Computed values

## Rb4ICl7 in Amm2, #38
r2SCAN-L results
remark: doubtful: it includes the strain energy of another functional's geometry
excess enthalpy over a mechanical mixture of I4/mmm RbCl2 and I4/mmm RbI2: 41.17 meV atom⁻¹